At the r2SCAN + Boltzmann transport with a constant mean free path level, Mg3Pt (P63cm) (r2SCAN structure) (remark: this method missed its lab check; may not be converged; the bands' parts of the mean Hall coefficient nearly cancel, so unequal scattering could change even its sign) shows a n_H(295 K) from the magnitude of the mean Hall coefficient of 18.3 ×10²² cm⁻³ and a μ_H/λ at 295 K (mean free path λ in nm) of 0.239 cm² V⁻¹ s⁻¹.

According to r2SCAN + Boltzmann transport with a constant mean free path, Li2Sn5 (P4/mbm) (r2SCAN structure) (remark: this method missed its lab check; the bands' parts of the mean Hall coefficient nearly cancel, so unequal scattering could change even its sign) has a n_H(295 K) from the magnitude of the mean Hall coefficient of 42.8 ×10²² cm⁻³ and a μ_H/λ at 295 K (mean free path λ in nm) of 0.140 cm² V⁻¹ s⁻¹.